With DFT (LDA), we obtain for MnAuIn (space group I4mm) a density of states within about 0.2 eV of the Fermi level of 0.622 states/eV per atom, a mean Fermi velocity of 4.480 10⁵ m/s, a spin polarisation near the Fermi level of -41.98 % and a largest spin moment on one atom of 3.253 μB.
With PET-MAD-S 1.6 (machine-learned potential), we obtain for HfPo (space group P63/mmc) a bulk modulus of 86 GPa.
With DFT (LDA), we obtain for UPd2Ga2 (space group I4/mmm) a volume of 17.0 Å³ per atom.
With MACE-MPA-0 (machine-learned potential), we obtain for La4Hf2O (space group I4/mmm) a volume of 28.9 Å³ per atom.
Calculations on Ba2IrNiCd4 (space group Amm2) with PBEsol+DMFT yield a largest lasting moment of a d shell in the paramagnet of 0.060 μB, a largest instantaneous moment of a d shell of 0.842 μB and a mass enhancement of the quasiparticles of 1.060.
With DFT-PBEsol, we obtain for GeSi13 (space group Cm) (+0.8% uniaxial strain along [010]) an electron effective mass of 0.26 electron masses.
Calculations on Sn (space group C2/m) with DFT-PBEsol yield a lowest optical phonon at the zone centre (negative if imaginary) of 19.92 cm⁻¹.
With DFT-HSE06, we obtain for MoCoPt2 (space group Pmm2) (spins 90° spiral) a computed band gap of 0.00 eV.
With PET-OMAD-S (machine-learned potential), we obtain for HfV3Pb2C2 (space group P3m1) an elastic constant C44 of 62.05 GPa, a Poisson's ratio (Hill average) of 0.281, a longitudinal speed of sound in a polycrystal of 4.524 km/s, a transverse speed of sound in a polycrystal of 2.498 km/s and an elastic Debye temperature of 338.1 K.
With DFT-HSE06, we obtain for TiSn3S6Se2 (space group C2) (at 1 GPa) a computed band gap of 0.89 eV.
Calculations on Hg3PI3 (space group Pm) (on the lattice of Hg3AsI3) with HSE12 yield an electron effective mass of 0.14 electron masses.
With DFT-PBEsol, we obtain for CdHgZn2Te4 (space group Pm) (-2.4% biaxial strain in the (001) plane) a hole mass (harmonic mean over directions) of 0.121 m_e, an energy relative to the unstrained cell of 8.943 meV/atom and a mean in-plane stress, positive in tension of -1.868 GPa.